Calculations on CIrPdY₂ (space group #123) with DFT (r2SCAN) yield a field gradient Vzz (Y) of -13.8 ×10²¹ V/m², a field gradient's asymmetry (Y) of 0.52, a field gradient Vzz (Pd) of 2.71 ×10²¹ V/m², a field gradient's asymmetry (Pd) of 0.00, a quadrupole coupling size (Pd) of 43.3 MHz and a highest NQR line (Pd) of 13.0 MHz.
With DFT (r2SCAN), we obtain for Ca₂O₇Te₂ (space group #8) a field gradient Vzz (Ca) of -3.08 ×10²¹ V/m², a field gradient's asymmetry (Ca) of 0.43, a quadrupole coupling size (Ca) of 3.04 MHz and a highest NQR line (Ca) of 0.639 MHz.